DFT results

Crystal & Case & Theory & Result \\
\hline
InGaSe$_2$ (indium gallium selenide) & 2D sheet, uniaxial strain of +3.2% parallel to the shortest primitive vector, no Poisson relaxation & PET-OMAD-S (machine-learned potential) & strain energy 5.504 meV per atom; uniaxial membrane stress (negative in compression) 1.671 N/m \\
Ruddlesden-Popper Sr$_2$TiO$_4$ & - & r2SCANh & calculated min. direct gap 3.446 eV \\